Computed values

rock-salt hafnium nitride / PBEsol+SOC / DOS near EF (about ±0.2 eV): 0.295 states/eV per atom / mean Fermi velocity ⟨vF⟩: 10.88 10⁵ m/s
Al2Cu in C2/m, (100) surface, thickness t = 15.9 Å / DFT (LDA) / DOS near EF (about ±0.2 eV): 0.383 states/eV per atom